Simulation summary

When the (11-20) surface of AlGaN2 in P3m1 (7.9 Å film) is calculated with PBEsol, the surface energy σ is 2.14 J m-2.
When a (110)-oriented surface of Rb2Se3 in Cmc21 (6.2 Å thick) is calculated with PBE+D3, the computed electronic band gap is 1.43 eV.